Relaxed structures from a DFT study of these cases:
- an O vacancy with added H near the interface of orthorhombic HfO2(100) on amorphous SiO2
- an O vacancy near the interface of orthorhombic HfO2(100) on amorphous SiO2

They can include metastable forms and reference structures, such as a clean host or a free molecule. Learned potentials proposed many of the starting structures, and made any amorphous part.

A periodic cell (HHf50O173Si37, charge +3), relaxed in r2SCAN:
261
Lattice="11.2608 0 0 0.0512 11.2991 0 0 0 25.829" pbc="T T T"
O 11.153 10.263 0.038
O 6.718 1.094 0.128
O 2.862 6.031 0.137
O 4.937 7.676 0.19
O 9.28 1.913 0.307
O 0.334 6.766 0.31
O 7.244 8.862 0.261
O 4.858 4.14 0.429
O 2.45 10.93 0.387
Hf 2.433 1.859 0.92
Hf 9.088 4.118 0.926
Hf 1.094 4.956 0.895
Hf 3.546 9.281 1.002
Hf 11.256 8.591 1.148
Hf 4.622 5.899 1.224
Hf 6.813 10.705 1.225
Hf 5.91 2.796 1.333
Hf 10.446 0.629 1.431
Hf 8.208 7.395 1.37
O 4.241 1.614 1.796
O 8.77 10.718 1.755
O 10.876 3.714 1.858
O 6.557 6.192 1.854
O 1.855 8.442 1.883
O 7.698 3.339 2.416
O 2.045 3.419 2.428
O 5.334 10.095 2.394
O 0.959 1.124 2.494
O 9.903 7.924 2.531
O 3.272 5.599 2.648
O 8.873 5.607 2.574
O 4.172 7.919 2.616
O 6.5 1.04 2.713
O 11.031 10.202 2.671
O 0.745 6.135 2.959
O 7.492 8.634 2.992
O 9.794 1.63 3.148
O 5.325 3.965 3.059
O 3.028 10.711 3.078
Hf 4.614 0.542 3.574
Hf 0.288 2.868 3.594
Hf 7.037 5.116 3.599
Hf 2.435 7.326 3.561
Hf 9.247 9.69 3.66
Hf 5.644 8.588 3.917
Hf 7.943 1.827 3.992
Hf 3.445 4.075 3.973
Hf 10.281 6.302 3.978
Hf 1.276 10.876 3.98
O 3.495 1.971 4.509
O 10.316 4.245 4.542
O 5.812 6.521 4.466
O 1.291 8.78 4.534
O 8.072 11.071 4.519
O 9.553 8.106 5.035
O 5.063 10.343 5.015
O 0.521 1.334 5.125
O 7.303 3.583 5.055
O 2.762 5.827 5.083
O 1.683 3.566 5.193
O 8.432 5.844 5.197
O 3.923 8.076 5.234
O 10.663 10.39 5.229
O 6.155 1.323 5.298
O 4.675 4.267 5.726
O 0.189 6.549 5.738
O 6.932 8.811 5.684
O 9.128 2.032 5.809
O 2.443 11.074 5.782
Hf 9.054 4.114 6.237
Hf 4.588 6.344 6.21
Hf 0.068 8.635 6.192
Hf 6.849 10.878 6.228
Hf 2.333 1.822 6.264
Hf 10.355 0.653 6.603
Hf 5.874 2.894 6.614
Hf 1.399 5.147 6.579
Hf 8.094 7.429 6.556
Hf 3.698 9.669 6.567
O 6.417 6.235 7.115
O 4.138 1.797 7.242
O 10.896 3.975 7.174
O 8.645 10.848 7.17
O 1.878 8.716 7.269
O 3.156 5.675 7.627
O 9.869 7.966 7.633
O 5.451 10.211 7.643
O 7.645 3.454 7.717
O 10.973 10.17 7.724
O 0.873 1.129 7.835
O 2.015 3.403 7.818
O 8.792 5.683 7.837
O 4.266 7.962 7.82
O 6.545 1.171 7.929
O 5.305 3.964 8.412
O 0.772 6.21 8.37
O 7.502 8.534 8.354
O 3.168 10.782 8.352
O 9.789 1.762 8.544
Hf 0.171 2.955 8.787
Hf 2.535 7.367 8.827
Hf 9.195 9.736 8.816
Hf 4.788 0.616 8.908
Hf 6.947 5.254 8.878
Hf 1.319 10.492 8.947
Hf 3.5 3.931 9.229
Hf 10.159 6.516 9.166
Hf 7.877 1.966 9.308
Hf 5.668 8.644 9.283
O 5.62 6.556 9.705
O 1.159 8.616 9.675
O 3.576 1.909 9.989
O 10.464 4.414 9.955
O 8.271 11.216 9.996
O 2.732 5.705 10.138
O 9.525 8.252 10.241
O 10.78 10.508 10.228
O 5.071 10.402 10.259
O 1.603 3.343 10.399
O 7.282 3.749 10.368
O 8.411 5.983 10.386
O 3.793 8.116 10.543
O 6.181 1.434 10.555
O 2.158 10.928 10.948
O 11.213 6.648 11.047
O 6.888 8.861 10.978
O 4.582 4.237 11.052
O 8.993 2.23 11.216
Hf 1.112 5.129 11.32
Hf 4.374 6.318 11.44
Hf 0.058 8.769 11.442
Hf 2.326 1.534 11.544
Hf 8.987 4.3 11.511
Hf 9.704 0.359 11.572
O 0.258 1.521 11.608
Hf 6.624 10.855 11.66
H 11.207 2.429 11.785
Hf 8.155 7.544 11.878
Hf 5.966 2.99 12.027
O 6.31 6.226 12.138
O 1.732 8.416 12.303
Hf 3.286 9.567 12.31
O 10.925 4.011 12.479
O 8.32 10.875 12.606
O 2.416 5.864 12.698
O 9.81 8.254 12.862
O 10.858 10.441 12.893
O 3.438 0.708 12.965
O 6.042 1.171 13.044
O 8.772 5.77 12.991
O 5.208 10.217 13.129
O 7.522 3.733 13.186
O 4.488 7.452 13.229
O 1.948 3.192 13.262
O 4.57 3.193 13.435
Si 6.021 7.029 13.592
O 7.178 8.117 13.568
Si 4.825 0.387 13.818
Si 0.448 3.701 13.878
Si 10.219 9.384 13.999
Si 7.84 5.059 14.167
O 2.775 9.739 14.231
Si 3.286 3.417 14.323
Si 2.186 5.945 14.354
O 0.742 5.143 14.533
O 11.021 2.482 14.601
O 6.463 5.826 14.622
O 0.252 8.799 14.74
O 3.279 4.908 14.926
O 9.09 9.641 15.113
O 2.269 7.303 15.151
Si 1.809 8.867 15.18
O 4.781 0.639 15.413
O 2.907 2.343 15.459
O 8.779 4.918 15.459
O 0.36 0.247 15.909
Si 11.02 1.73 16.058
Si 4.125 1.8 16.393
O 9.441 7.349 16.369
O 9.466 1.605 16.452
O 5.073 3.122 16.522
Si 9.122 8.936 16.601
Si 9.4 5.774 16.73
O 1.735 9.456 16.698
O 0.568 2.686 17.083
O 10.812 5.07 17.081
Si 0.52 10.446 17.13
O 7.5 3.077 17.292
O 7.707 9.12 17.396
O 10.367 9.659 17.362
Si 8.704 2.143 17.776
Si 6.044 3.563 17.754
O 3.672 1.366 17.881
Si 11.103 3.786 18.045
O 8.592 5.556 18.083
O 6.07 5.133 18.163
O 0.763 0.04 18.448
O 8.127 0.882 18.579
O 9.774 3.035 18.614
Si 7.033 8.891 18.884
O 5.581 2.697 19.033
Si 7.316 5.794 19.014
O 5.422 9.028 19.154
O 0.76 4.225 19.274
O 7.297 7.364 19.296
Si 4.264 1.819 19.354
O 1.247 6.832 19.618
Si 8.431 0.068 19.94
O 7.754 9.933 19.886
Si 0.331 10.909 19.939
O 0.577 9.33 19.953
O 4.722 0.509 20.149
O 10.046 11.192 20.143
Si 1.174 5.37 20.314
O 3.306 2.647 20.379
O 7.492 5.04 20.427
O 3.065 8.647 20.379
Si 1.525 8.171 20.494
Si 4.664 8.737 20.578
O 2.644 5.096 20.9
O 1.057 0.416 21.087
O 7.939 0.962 21.167
O 5.098 4.362 21.16
O 5.2 7.387 21.304
Si 3.591 3.909 21.395
O 0.181 5.447 21.604
Si 4.704 0.134 21.729
Si 6.588 4.608 21.693
O 5.031 9.855 21.699
O 1.014 7.897 22.017
O 7.191 3.254 22.306
O 3.291 0.431 22.398
Si 7.24 1.655 22.405
Si 1.716 0.655 22.523
O 5.778 0.996 22.575
O 6.491 5.752 22.842
Si 0.425 6.571 22.751
Si 5.469 7.008 22.853
O 3.412 3.684 23.002
O 1.42 2.134 23.126
O 4.079 6.708 23.619
O 10.335 6.721 23.627
O 1.229 10.895 23.646
O 8.132 1.386 23.748
O 6.19 8.213 23.702
O 1.588 6.198 23.811
Si 2.545 2.852 24.082
Si 2.794 6.95 24.593
O 3.347 1.757 24.953
O 2.62 8.478 25.126
Si 7.927 1.923 25.227
Si 10.144 6.43 25.215
Si 5.885 8.697 25.186
Si 1.147 11.09 25.223
O 1.892 3.582 25.453
O 10.642 4.772 25.486
O 7.431 3.424 25.603
O 5.206 10.119 25.588
O 0.605 1.258 25.779
O 8.606 5.891 25.796
O 9.648 7.987 25.805

A periodic cell (HHf50O173Si37, charge +3), relaxed in r2SCAN:
261
Lattice="11.2608 0 0 0.0512 11.2991 0 0 0 25.829" pbc="T T T"
O 11.143 10.257 0.031
O 6.691 1.104 0.132
O 2.842 6.033 0.163
O 4.911 7.675 0.22
O 9.255 1.926 0.32
O 0.307 6.769 0.325
O 7.217 8.861 0.283
O 4.83 4.146 0.435
O 2.431 10.932 0.392
Hf 2.408 1.855 0.924
Hf 9.063 4.128 0.938
Hf 1.068 4.955 0.892
Hf 3.525 9.295 1.041
Hf 11.236 8.595 1.159
Hf 6.791 10.715 1.232
Hf 5.881 2.804 1.342
Hf 4.602 5.896 1.253
Hf 10.425 0.628 1.421
Hf 8.186 7.4 1.394
O 4.22 1.61 1.793
O 10.855 3.719 1.848
O 8.744 10.713 1.757
O 6.535 6.198 1.875
O 1.834 8.443 1.895
O 7.671 3.347 2.422
O 2.022 3.424 2.431
O 5.33 10.091 2.418
O 0.942 1.119 2.46
O 9.886 7.927 2.545
O 8.851 5.612 2.59
O 6.476 1.045 2.715
O 3.25 5.605 2.674
O 4.145 7.928 2.656
O 10.999 10.209 2.676
O 0.726 6.136 2.972
O 7.477 8.62 3.03
O 9.77 1.635 3.129
O 5.297 3.98 3.065
O 3.017 10.704 3.058
Hf 4.6 0.54 3.582
Hf 0.267 2.867 3.586
Hf 7.018 5.12 3.62
Hf 2.402 7.324 3.584
Hf 9.224 9.687 3.68
Hf 7.924 1.836 3.988
Hf 3.419 4.083 3.99
Hf 10.264 6.308 3.993
Hf 5.62 8.588 3.953
Hf 1.26 10.864 3.965
O 3.474 1.978 4.484
O 10.303 4.245 4.536
O 5.797 6.521 4.499
O 1.253 8.773 4.528
O 8.049 11.076 4.531
O 0.51 1.318 5.045
O 9.527 8.105 5.047
O 5.033 10.351 5.049
O 7.278 3.584 5.06
O 2.733 5.836 5.114
O 1.659 3.574 5.218
O 8.42 5.837 5.221
O 6.13 1.331 5.292
O 3.924 8.083 5.284
O 10.659 10.371 5.254
O 4.642 4.271 5.745
O 6.901 8.821 5.725
O 9.12 2.045 5.774
O 0.149 6.54 5.763
O 2.432 11.064 5.764
Hf 2.307 1.826 6.237
Hf 4.555 6.341 6.244
Hf 0.062 8.635 6.23
Hf 6.813 10.889 6.243
Hf 9.077 4.105 6.253
Hf 10.327 0.654 6.569
Hf 5.866 2.902 6.612
Hf 1.364 5.151 6.621
Hf 8.077 7.427 6.555
Hf 3.639 9.671 6.609
O 6.387 6.24 7.149
O 8.633 10.816 7.142
O 4.107 1.786 7.233
O 10.883 4 7.21
O 1.888 8.556 7.179
O 0.832 1.18 7.635
O 9.839 7.988 7.632
O 7.63 3.466 7.712
O 3.137 5.679 7.673
O 5.405 10.234 7.711
O 10.994 10.208 7.837
O 6.496 1.204 7.908
O 1.999 3.406 7.884
O 8.769 5.699 7.855
O 4.249 7.986 7.911
O 9.745 1.761 8.438
O 5.297 3.972 8.441
O 0.766 6.292 8.404
O 7.481 8.515 8.387
O 3.057 10.809 8.398
Hf 2.469 7.456 8.842
Hf 9.142 9.765 8.835
Hf 4.727 0.663 8.908
Hf 0.2 2.893 8.876
Hf 6.94 5.247 8.888
Hf 1.2 10.887 9.121
Hf 3.48 4.008 9.246
Hf 10.142 6.531 9.154
Hf 7.897 1.933 9.268
Hf 5.681 8.666 9.302
O 5.668 6.603 9.768
O 1.266 8.831 9.789
O 8.03 11.177 9.827
O 3.543 1.945 9.99
O 10.557 4.502 9.98
O 0.56 1.296 10.213
O 2.768 5.802 10.179
O 9.54 8.237 10.234
O 7.339 3.726 10.382
O 8.438 5.968 10.395
O 4.974 10.451 10.38
O 10.595 10.469 10.378
O 1.676 3.477 10.475
O 6.177 1.481 10.568
O 3.843 8.164 10.649
O 0.06 6.799 11.047
O 6.9 8.928 11.031
O 9.212 2.25 11.096
O 4.6 4.268 11.098
O 2.192 10.947 11.057
Hf 1.107 5.198 11.331
Hf 11.276 8.828 11.416
Hf 2.186 1.657 11.536
Hf 9.062 4.283 11.492
Hf 4.407 6.314 11.502
Hf 6.844 10.961 11.616
Hf 10.186 0.607 11.749
Hf 8.102 7.507 11.856
Hf 3.599 9.808 11.922
Hf 6.009 3.016 12.017
O 6.366 6.156 12.169
O 10.974 4.116 12.518
O 8.571 11.145 12.474
H 0.485 1.41 12.595
O 1.932 8.651 12.596
O 2.38 5.933 12.733
O 9.719 8.32 12.792
O 3.499 0.723 12.876
O 6.159 1.179 13.04
O 8.838 5.765 12.985
O 10.989 10.363 13.017
O 5.23 10.245 13.13
O 7.642 3.678 13.171
O 1.989 3.213 13.279
O 4.538 7.24 13.378
O 4.627 3.123 13.47
O 7.189 8.041 13.607
Si 6.086 6.897 13.667
Si 4.877 0.46 13.754
O 2.295 9.513 13.76
Si 0.478 3.717 13.886
Si 10.159 9.328 13.998
Si 7.97 4.994 14.164
Si 3.333 3.393 14.327
Si 2.249 5.899 14.383
O 10.973 2.561 14.641
O 0.829 5.101 14.641
O 6.583 5.702 14.668
O 0.089 8.491 14.729
O 3.385 4.894 14.904
Si 1.623 8.695 15.113
O 9.069 9.657 15.122
O 2.32 7.264 15.199
O 4.777 0.653 15.364
O 8.929 4.888 15.449
O 2.897 2.34 15.467
O 0.339 0.316 15.888
Si 10.98 1.791 16.079
Si 4.132 1.795 16.38
O 9.415 7.359 16.397
O 9.439 1.609 16.498
O 5.059 3.13 16.508
O 1.76 9.55 16.456
Si 9.129 8.949 16.616
Si 9.422 5.78 16.748
O 0.534 2.708 17.129
Si 0.552 10.494 17.064
O 10.838 5.134 17.184
O 7.48 3.126 17.267
O 10.439 9.65 17.303
O 7.738 9.176 17.429
Si 6.019 3.596 17.738
Si 8.66 2.186 17.797
O 3.693 1.345 17.866
Si 11.086 3.81 18.103
O 8.543 5.548 18.051
O 6.029 5.164 18.16
O 0.959 11.263 18.417
O 8.03 0.957 18.616
O 9.733 3.074 18.635
Si 7.046 8.92 18.91
O 5.569 2.721 19.014
Si 7.289 5.813 19.003
O 5.433 9.044 19.177
Si 4.27 1.822 19.34
O 0.749 4.199 19.341
O 7.311 7.385 19.287
O 1.246 6.823 19.642
Si 8.447 0.104 19.926
O 7.774 9.963 19.907
Si 0.364 10.894 19.895
O 10.081 11.254 19.931
O 0.539 9.308 19.971
O 4.74 0.515 20.132
O 3.301 2.644 20.361
O 7.469 5.062 20.413
Si 1.174 5.366 20.355
O 3.053 8.663 20.369
Si 1.517 8.168 20.513
Si 4.654 8.745 20.592
O 2.651 5.093 20.918
O 1.042 0.393 21.078
O 8.058 0.943 21.224
O 5.099 4.335 21.168
O 5.178 7.393 21.322
Si 3.588 3.892 21.399
O 0.18 5.454 21.638
Si 4.71 0.15 21.716
Si 6.587 4.609 21.689
O 5.018 9.867 21.707
O 1.023 7.9 22.039
O 7.227 3.258 22.273
O 3.292 0.464 22.368
Si 7.277 1.661 22.404
Si 1.711 0.652 22.512
O 5.807 1.007 22.532
O 6.477 5.75 22.84
Si 0.419 6.583 22.783
Si 5.45 7.003 22.872
O 3.402 3.663 23.002
O 1.4 2.131 23.107
O 4.063 6.697 23.64
O 10.322 6.745 23.641
O 1.243 10.889 23.639
O 6.165 8.207 23.726
O 8.126 1.402 23.769
O 1.575 6.203 23.841
Si 2.519 2.843 24.081
Si 2.785 6.956 24.623
O 3.314 1.743 24.946
O 2.608 8.484 25.145
Si 7.903 1.937 25.244
Si 10.117 6.441 25.229
Si 5.857 8.693 25.212
Si 1.137 11.086 25.218
O 1.868 3.581 25.445
O 10.612 4.781 25.482
O 7.403 3.437 25.612
O 5.183 10.119 25.606
O 0.582 1.255 25.756
O 8.58 5.901 25.81
O 9.623 7.995 25.821

A periodic cell (HHf50O173Si37, charge +2, net moment 1 μB), relaxed in r2SCAN:
261
Lattice="11.2608 0 0 0.0512 11.2991 0 0 0 25.829" pbc="T T T"
O 11.139 10.233 0.039
O 6.696 1.065 0.124
O 2.84 6.01 0.118
O 4.914 7.658 0.202
O 9.258 1.88 0.281
O 0.323 6.75 0.282
O 7.223 8.847 0.27
O 4.842 4.128 0.421
O 2.433 10.916 0.386
Hf 2.401 1.838 0.929
Hf 9.061 4.089 0.924
Hf 1.07 4.946 0.921
Hf 3.523 9.271 1.031
Hf 11.23 8.56 1.15
Hf 4.592 5.877 1.236
Hf 6.789 10.688 1.245
Hf 5.877 2.774 1.331
Hf 10.415 0.607 1.432
Hf 8.181 7.366 1.369
O 4.214 1.588 1.79
O 10.852 3.678 1.844
O 8.743 10.701 1.756
O 6.529 6.173 1.853
O 1.83 8.415 1.872
O 7.664 3.311 2.404
O 2.013 3.389 2.436
O 5.297 10.064 2.394
O 0.933 1.09 2.476
O 9.873 7.896 2.522
O 3.22 5.568 2.639
O 8.844 5.577 2.564
O 4.138 7.887 2.626
O 6.465 1.01 2.722
O 10.988 10.181 2.679
O 0.711 6.109 2.936
O 5.288 3.955 3.047
O 7.467 8.619 2.99
O 9.761 1.611 3.132
O 2.996 10.68 3.069
Hf 4.577 0.516 3.589
Hf 0.26 2.835 3.598
Hf 7.014 5.089 3.607
Hf 2.4 7.302 3.576
Hf 9.221 9.657 3.683
Hf 5.612 8.571 3.929
Hf 7.915 1.802 4.002
Hf 3.414 4.055 3.986
Hf 10.251 6.279 3.981
Hf 1.238 10.843 3.985
O 3.465 1.955 4.492
O 10.292 4.213 4.523
O 5.789 6.499 4.465
O 1.234 8.745 4.499
O 8.057 11.047 4.535
O 7.273 3.553 5.045
O 9.525 8.074 5.022
O 5.031 10.325 5.021
O 0.489 1.301 5.084
O 2.73 5.809 5.096
O 1.658 3.545 5.215
O 8.415 5.808 5.187
O 3.913 8.065 5.233
O 6.141 1.294 5.312
O 10.657 10.344 5.287
O 4.648 4.251 5.72
O 0.144 6.502 5.728
O 6.904 8.798 5.681
O 9.112 2.004 5.792
O 2.41 11.051 5.769
Hf 9.069 4.069 6.245
Hf 4.558 6.332 6.218
Hf 0.071 8.596 6.24
Hf 2.279 1.806 6.272
Hf 6.823 10.85 6.252
Hf 8.076 7.407 6.537
Hf 10.325 0.628 6.634
Hf 5.836 2.875 6.618
Hf 1.354 5.122 6.621
Hf 3.614 9.647 6.585
O 6.386 6.223 7.101
O 1.908 8.483 7.11
O 4.099 1.752 7.205
O 10.883 3.963 7.194
O 8.637 10.791 7.189
O 9.846 7.943 7.604
O 5.366 10.221 7.639
O 0.834 1.151 7.732
O 7.607 3.436 7.7
O 3.154 5.642 7.667
O 8.734 5.666 7.799
O 4.268 7.954 7.837
O 1.98 3.389 7.9
O 11.012 10.187 7.883
O 6.499 1.15 7.953
O 0.769 6.255 8.35
O 7.493 8.547 8.323
O 5.262 3.947 8.412
O 3.025 10.767 8.416
O 9.734 1.744 8.483
Hf 2.515 7.42 8.82
Hf 4.705 0.629 8.909
Hf 0.167 2.883 8.934
Hf 6.919 5.23 8.873
Hf 9.197 9.687 8.85
Hf 10.148 6.364 9.103
Hf 3.44 4.071 9.246
Hf 7.852 1.988 9.295
Hf 5.675 8.687 9.252
Hf 1.201 10.864 9.255
O 5.661 6.594 9.676
O 1.279 8.785 9.658
O 10.267 4.33 9.82
O 3.502 1.946 9.984
O 8.315 11.268 9.992
O 2.732 5.829 10.206
O 9.581 8.093 10.163
O 5.128 10.437 10.232
O 0.482 1.297 10.438
O 7.258 3.751 10.38
O 8.372 5.981 10.386
O 1.638 3.546 10.523
O 10.686 10.295 10.462
O 6.146 1.47 10.581
O 3.852 8.183 10.556
O 6.985 8.96 10.918
O 4.607 4.303 11.027
O 11.269 6.495 11.001
O 9.016 2.259 11.177
O 2.29 10.918 11.188
Hf 0.151 8.496 11.313
Hf 4.463 6.402 11.416
Hf 9.715 0.457 11.527
Hf 2.259 1.685 11.507
Hf 9.018 4.325 11.503
Hf 1.293 5.169 11.704
Hf 6.621 10.955 11.654
Hf 8.201 7.611 11.803
Hf 5.93 3.094 12.065
O 6.376 6.399 12.141
Hf 3.32 9.484 12.324
O 10.853 3.972 12.438
O 1.739 8.286 12.373
O 8.354 11.01 12.583
O 9.848 8.62 12.729
O 2.913 5.914 12.758
O 3.463 1.142 13.007
O 8.828 5.913 12.998
O 6.079 1.312 13.094
O 5.106 10.424 13.064
O 1.904 3.371 13.217
O 7.504 3.893 13.166
O 4.594 7.742 13.181
O 10.831 10.901 13.294
O 4.606 3.515 13.54
O 7.276 8.317 13.503
Si 6.097 7.259 13.564
Si 4.781 0.589 13.791
O 0.774 5.608 13.801
H 0.094 0.106 13.899
Si 0.272 3.786 13.949
Si 10.193 9.505 14.05
Si 7.844 5.216 14.136
O 2.677 9.9 14.196
O 11.148 2.175 14.31
Si 3.216 3.532 14.319
Si 2.269 6.12 14.288
O 6.508 6.058 14.609
O 0.232 8.865 14.723
O 2.974 4.932 15.109
O 2.36 7.451 15.144
Si 1.797 8.977 15.177
O 9.052 9.677 15.155
O 4.785 0.722 15.41
O 2.906 2.398 15.427
O 8.711 4.978 15.471
O 0.286 0.226 15.906
Si 11.012 1.755 15.89
O 9.451 1.732 16.299
Si 4.111 1.881 16.375
O 9.408 7.378 16.382
O 5.067 3.19 16.563
Si 9.081 8.953 16.629
Si 9.384 5.8 16.725
O 1.693 9.517 16.716
O 0.566 2.734 16.894
O 10.83 5.125 16.998
Si 0.46 10.477 17.166
O 7.502 3.063 17.343
O 7.658 9.133 17.401
O 10.324 9.663 17.401
Si 8.764 2.159 17.705
Si 6.053 3.571 17.795
O 3.639 1.43 17.861
Si 11.156 3.814 17.92
O 8.641 5.56 18.118
O 6.11 5.14 18.211
O 0.643 0.124 18.46
O 8.321 0.841 18.508
O 9.849 3.051 18.52
Si 7.007 8.896 18.894
Si 7.359 5.807 19.048
O 5.58 2.685 19.06
O 0.817 4.237 19.161
O 5.394 8.973 19.154
Si 4.24 1.825 19.342
O 7.346 7.385 19.313
O 1.244 6.825 19.58
Si 8.453 0.077 19.926
O 0.666 9.355 19.862
O 7.679 9.994 19.869
Si 0.314 10.912 19.96
O 4.65 0.477 20.103
Si 1.185 5.354 20.26
O 10.025 11.063 20.27
O 3.308 2.648 20.398
O 3.068 8.582 20.435
O 7.512 5.067 20.47
Si 1.512 8.154 20.473
Si 4.663 8.701 20.596
O 2.65 5.093 20.866
O 1.052 0.421 21.093
O 7.938 1.052 21.084
O 5.103 4.368 21.181
O 5.234 7.369 21.322
Si 3.59 3.916 21.405
O 0.186 5.418 21.55
Si 4.683 0.123 21.689
Si 6.591 4.619 21.721
O 5.038 9.849 21.681
O 0.905 7.898 21.96
O 7.196 3.265 22.327
O 3.285 0.405 22.395
Si 7.236 1.665 22.371
Si 1.712 0.647 22.535
O 5.77 1.006 22.492
Si 0.394 6.546 22.714
O 6.491 5.747 22.882
Si 5.466 7.001 22.881
O 3.387 3.697 23.009
O 1.419 2.128 23.125
O 4.066 6.701 23.618
O 10.31 6.66 23.604
O 1.217 10.883 23.646
O 8.093 1.352 23.725
O 6.173 8.215 23.719
O 1.582 6.221 23.755
Si 2.532 2.851 24.097
Si 2.774 6.947 24.59
O 3.334 1.75 24.953
O 2.607 8.472 25.121
Si 7.899 1.892 25.213
Si 10.123 6.4 25.205
Si 5.859 8.686 25.207
Si 1.128 11.067 25.228
O 1.869 3.57 25.463
O 10.623 4.752 25.491
O 7.407 3.394 25.585
O 5.18 10.106 25.6
O 0.581 1.236 25.767
O 8.582 5.862 25.787
O 9.627 7.955 25.79
